Simulation summary

compound & theory & remark & energy difference ΔE with respect to the Pca21 phase [meV atom⁻¹] \\
\hline
monoclinic HfO$_2$ & GGA-PBE & doubtful: it includes the strain energy of another functional's geometry & -26.92 \\